Computed values

TiSnF6 (space group C2/c) was studied in r2SCAN, where its electrons per atom (filled shells, F 2p) equals 5.5 and its band centre from the valence band top (filled shells, F 2p) equals -3.66 eV.
Within r2SCAN+U, AgCu(SO4)2 (space group R-3) is found to have an electrons per atom (filled shells, O 2p) of 4.9 and a band centre from the valence band top (filled shells, O 2p) of -3.44 eV.
Within r2SCAN, CaTi2S4 (space group P-1, #2) is found to have an electrons per atom (filled shells, Ti 3d) of 2.7, a band centre from the Fermi level (filled shells, Ti 3d) of -3.05 eV, an electrons per atom (filled shells, S 3p) of 4.9 and a band centre from the Fermi level (filled shells, S 3p) of -3.98 eV.
C15H8ClFO2 (space group P-1) was studied in r2SCAN+rVV10, where its electrons per atom (filled shells, Cl 3p) equals 5.1, its band centre from the valence band top (filled shells, Cl 3p) equals -3.33 eV, its electrons per atom (filled shells, F 2p) equals 5.3 and its band centre from the valence band top (filled shells, F 2p) equals -5.96 eV.
LaYPd4Si4 (space group P4/mmm, #123) was studied in r2SCAN, where its electrons per atom (filled shells, Pd 4d) equals 9.3, its band centre from the Fermi level (filled shells, Pd 4d) equals -3.81 eV, its electrons per atom (filled shells, Si 3p) equals 2.9 and its band centre from the Fermi level (filled shells, Si 3p) equals -3.47 eV.
Within r2SCAN+rVV10, Ta6TeSe2 (space group C2/m, #12) is found to have an electrons per atom (filled shells, Ta 5d) of 4.0, a band centre from the Fermi level (filled shells, Ta 5d) of -2.62 eV, an electrons per atom (filled shells, Te 5s) of 1.8, a band centre from the Fermi level (filled shells, Te 5s) of -12.44 eV, an electrons per atom (filled shells, Te 5p) of 4.2 and a band centre from the Fermi level (filled shells, Te 5p) of -4.23 eV.
In3SbTe6 (space group P21/m) was studied in r2SCAN+rVV10, where its electrons per atom (filled shells, In 5s) equals 1.2, its band centre from the valence band top (filled shells, In 5s) equals -6.05 eV, its electrons per atom (filled shells, In 5p) equals 1.7, its electrons per atom (filled shells, Sb 5s) equals 1.9, its band centre from the valence band top (filled shells, Sb 5s) equals -9.02 eV and its electrons per atom (filled shells, Sb 5p) equals 2.8.
Within r2SCAN+U, BaFeIrO6 (space group P312, #149) is found to have an electrons per atom (filled shells, Ba 5p) of 5.9, a band centre from the Fermi level (filled shells, Ba 5p) of -11.19 eV, an electrons per atom (filled shells, Fe 3d) of 5.6, a band centre from the Fermi level (filled shells, Fe 3d) of -5.88 eV, an electrons per atom (filled shells, Ir 5d) of 5.9 and a band centre from the Fermi level (filled shells, Ir 5d) of -5.83 eV.